Simulation summary

AcOCl (actinium oxychloride) (P4/nmm)
functional: HSE06
calculated band gap: 5.81 eV

Fe2Al (I4/mmm), (100) slab, 7.2 Å film
functional: PBEsol
density of states within about 0.2 eV of the Fermi level: 0.786 states/eV per atom
spin polarisation near the Fermi level: -23.87 %
largest spin moment on one atom: 2.683 μB

2H-tungsten diselenide, Ni incorporated on the W sublattice, 1 in 18
functional: PBEsol+SOC
remark: doubtful: the moment doesn't fit the electron count, so bands are partly filled on this k-mesh
net spin moment of the cell: 3.008 μB
largest spin moment on one atom: 0.820 μB
largest orbital moment on one atom, in size: 0.013 μB

NiCuAl2 (P4/mmm), (110) slab, 6.1 Å film
functional: SevenNet-0 (machine-learned potential)
surface energy: 1.05 J/m²

ZrTaC2 (Pmmn), (010) slab, 6.8 Å film
functional: HSE06
work function: 3.35 eV

tetragonal perovskite barium titanate
functional: DD-RSH-CAM
calculated band gap: 4.50 eV
experimental value: band gap 3.3 eV (n-type)

ZrPtSe4 (C2/m)
functional: r²SCAN+D3(BJ)
calculated widest gap near the Fermi level: 0.580 eV
calculated gap between filled and empty levels: 0.580 eV

Ba2IrCuO6 (Fm-3m)
functional: r²SCAN
lattice constant a: 8.066 Å

Pd3CuSe6 (R3), S substituting for Se (site 1 of 2), 1 in 24
functional: r²SCAN
density of states within about 0.4 eV of the Fermi level: 0.419 states/eV per atom

HFeO2 (P1), neutral O self-interstitial, 32-atom cell, from the pure elements
functional: HSE06
remark: doubtful: it includes the strain energy of another functional's geometry
formation energy: 2.07 eV

ordered Si0.5Ge0.3Sn0.2 (Cm)
functional: r²SCAN
mean distance from Ge to its 4 nearest neighbours: 2.507 Å

BaInP (Pnma), (100) slab, 3.8 Å film
functional: r²SCAN
electron affinity: 2.61 eV

HfVO4 (P2_1/c), (001) slab, 14.6 Å film
functional: HISS
largest spin moment on one atom: 1.669 μB

WNiSi (Pnma), (001) slab, 13.9 Å film
functional: HISS
density of states within about 0.2 eV of the Fermi level: 0.354 states/eV per atom

CsMgBr3 (cesium magnesium bromide) (P6_3/mmc), (10-10) slab, 19.6 Å film
functional: HISS
electron affinity: 1.11 eV

ZrPd7As2 (I4/mmm), (100) slab, 8.1 Å film
functional: vdW-DF2
calculated band gap: 0.00 eV

Pd2NiAu3Sn6 (C2/m), (110) slab, 8.1 Å film
functional: PBEsol
work function: 4.46 eV

Sr4BiTe2Br (I4/mmm), (100) slab, 9.9 Å film
functional: HSE06
mean distance to the nearest neighbour: 3.262 Å
distance between the film's outermost nuclei: 6.842 Å
shortest distance between two atoms: 3.179 Å

AgBiSnS4 (Imma), Ti incorporated on the Sn sublattice, 1 in 4
functional: evGW@r²SCAN
calculated widest gap near the Fermi level: 0.709 eV
calculated gap between filled and empty levels: 0.709 eV

Rb2MgFeH6 (P-3m1)
functional: LDA
electron effective mass: 1.65 electron masses

Sn2HfF8 (C2/m)
functional: WC
remark: doubtful
electron effective mass: 1.03 electron masses

LaYCu2Si2 (P-3m1), (11-20) slab, 4.1 Å film
functional: PBEsol
remark: doubtful: the cells may differ in a second way, such as a distortion that only some of them made, so their differences needn't come from the stated change
density of states within about 0.2 eV of the Fermi level: 0.579 states/eV per atom

K2CdGeSeS3 (Cm)
functional: SCAN
electron effective mass: 0.58 electron masses

Zr2Ni2GeSb (I-42d), (110) slab, 6.3 Å film
functional: HISS
density of states within about 0.2 eV of the Fermi level: 0.214 states/eV per atom